Computed values

Task: estimate the MGGAC result for a neutral Ag-on-Al antisite in YAuAgAl in F-43m (32-atom cell).
Answer: density of states within about 0.4 eV of the Fermi level 0.394 states/eV per atom

Task: estimate the DFT-HSE06 result for a neutral Rh_{Mg} center in RhMg2Ca in Cmcm (32-atom simulation cell).
Answer: density of states within about 0.4 eV of the Fermi level 0.428 states/eV per atom

Q: What does HISS give for Sc6S5 in C2/m?
A: The density of states within about 0.4 eV of the Fermi level is 0.400 states/eV per atom.

Q: What does DFT-HSE06 give for a neutral P vacancy (next to 1 Al and 3 In) in InAl5N3P3 in P3m1 (48-atom cell)?
A: The density of states within about 0.4 eV of the Fermi level is 0.070 states/eV per atom.

Task: estimate the DFT-HSE06 result for a neutral Si vacancy (site 6 of 6) in GeSi3C3Sn in P1 (32-atom cell).
Answer: density of states within about 0.4 eV of the Fermi level 0.147 states/eV per atom

Q: What does r2SCAN+SOC give for a P_{N} center (site 3 of 6) in ordered Zr0.5Ti0.5N in P4mm (sublattice concentration 1/24)?
A: The density of states within about 0.4 eV of the Fermi level is 0.401 states/eV per atom.

Q: What does HISS give for VMo7 in R-3m?
A: The density of states within about 0.4 eV of the Fermi level is 0.378 states/eV per atom.

Q: What does HSEsol give for a Ga_{Sn} center (site 2 of 2) in ordered Sn0.6Ge0.4Se2 in P-3m1 (sublattice concentration 1/9)?
A: The density of states within about 0.4 eV of the Fermi level is 0.269 states/eV per atom.

Q: What does DFT-PBEsol give for PtSnV2S7Te in Cm?
A: The density of states within about 0.4 eV of the Fermi level is 0.522 states/eV per atom, the spin polarisation near the Fermi level is 4.40 %, the largest spin moment on one atom is 0.319 μB and the energy of mixing from Sn3PtS7Te and V3PtS7Te in the R3m structure is 33.38 meV/atom.

Task: estimate the SOGGA result for ZrB2 in P-3m1.
Answer: density of states within about 0.4 eV of the Fermi level 0.096 states/eV per atom

Q: What does rVV10 give for an I_{S} center (next to 1 Mo and 2 Nb) in ReMo2NbS8 in Pmm2 (sublattice concentration 1/16)?
A: The density of states within about 0.4 eV of the Fermi level is 0.358 states/eV per atom.

Task: estimate the DFT-PBEsol result for a neutral Hf vacancy in HfCuAl2 in P4/mmm (32-atom cell).
Answer: density of states within about 0.4 eV of the Fermi level 0.417 states/eV per atom

Task: estimate the DFT-r2SCAN result for a neutral N vacancy (next to 3 Ca and 3 Nb) in Ca4HfNb3N8 in R-3m (32-atom cell).
Answer: density of states within about 0.4 eV of the Fermi level 0.310 states/eV per atom

Task: estimate the r2SCAN+D3(BJ) result for a neutral Vac_{Cu} center (site 3 of 3) in Cu5Sc6Mg in Cmmm (36-atom simulation cell).
Answer: density of states within about 0.4 eV of the Fermi level 0.752 states/eV per atom

Task: estimate the r2SCAN+SOC result for a Ca_{Y} center (next to 1 Sc, 8 Y and 4 Zn) in ZnScY2 in P4mm (sublattice concentration 1/16).
Answer: density of states within about 0.4 eV of the Fermi level 1.174 states/eV per atom

Q: What does DFT-PBEsol give for Zn3La2Ge in Pmm2?
A: The density of states within about 0.4 eV of the Fermi level is 0.835 states/eV per atom.

Q: What does DFT-PBEsol give for a Pb_{Mg} center in Sn2Mg2Ca2Ba in R-3m (sublattice concentration 1/8)?
A: The density of states within about 0.4 eV of the Fermi level is 0.321 states/eV per atom.

Q: What does r2SCAN+SOC give for an As_{Sb} center in PtBa6Sb2 in P31m (sublattice concentration 1/6)?
A: The density of states within about 0.4 eV of the Fermi level is 0.855 states/eV per atom.

Q: What does HSEsol give for Zr substituting for Hf in ScHfCoZn in P4mm (25% Zr)?
A: The density of states within about 0.4 eV of the Fermi level is 0.452 states/eV per atom and the spin polarisation near the Fermi level is 12.13 %.

Task: estimate the LDA+SOC result for Sn2Ru in I4/mcm.
Answer: density of states within about 0.4 eV of the Fermi level 0.652 states/eV per atom

Q: What does r2SCAN+SOC give for a neutral Xe_{i} center in Cu2LaSrAs2 in P-3m1 (24-atom simulation cell)?
A: The density of states within about 0.4 eV of the Fermi level is 0.344 states/eV per atom.

Task: estimate the N12 result for beta-Ti3Au in Pm-3n.
Answer: density of states within about 0.4 eV of the Fermi level 1.175 states/eV per atom

Q: What does vdW-DF-C09 give for a neutral Nb_{Te} center (site 2 of 3) in NbHfSeTe3 in Pm (24-atom simulation cell)?
A: The density of states within about 0.4 eV of the Fermi level is 0.501 states/eV per atom.

Q: What does vdW-DF2 give for InPt6Ti in P4/mmm?
A: The density of states within about 0.4 eV of the Fermi level is 0.512 states/eV per atom.

Q: What does DFT-PBEsol give for an Ag_{Zn} center in Zn2Au2Ba3P4 in P-3m1 (sublattice concentration 1/8)?
A: The density of states within about 0.4 eV of the Fermi level is 0.123 states/eV per atom.

Task: estimate the DFT-r2SCAN result for epsilon-TaN in P-62m.
Answer: density of states within about 0.4 eV of the Fermi level 0.100 states/eV per atom

Q: What does optB86b-vdW give for Sn12AuPd6 in R-3 (remark: doubtful)?
A: The density of states within about 0.4 eV of the Fermi level is 0.482 states/eV per atom.

Task: estimate the DFT-r2SCAN result for Ni8Pt4Fe3Mn in Pmm2.
Answer: density of states within about 0.4 eV of the Fermi level 0.560 states/eV per atom, spin polarisation near the Fermi level -49.10 % and largest spin moment on one atom 3.776 μB

Q: What does DFT-PBEsol give for a Ge_{As} center (site 3 of 3) in NiRh3La2As4 in P-4m2 (with 6.25% germanium)?
A: The density of states within about 0.4 eV of the Fermi level is 0.627 states/eV per atom.

Task: estimate the DFT (LDA) result for an Al_{Ti} center in hexagonal TiB2 (sublattice concentration 1/8).
Answer: density of states within about 0.4 eV of the Fermi level 0.140 states/eV per atom

Task: estimate the HSE06+D3(BJ) result for a neutral Se vacancy in TaMoS3Se in R3m (24-atom cell) (remark: doubtful: the cells may differ in a second way, such as a distortion that only some of them made, so their differences needn't come from the stated change).
Answer: density of states within about 0.4 eV of the Fermi level 0.313 states/eV per atom

Q: What does DFT-HSE06 give for Sn2AsTe in R3m?
A: The density of states within about 0.4 eV of the Fermi level is 0.389 states/eV per atom.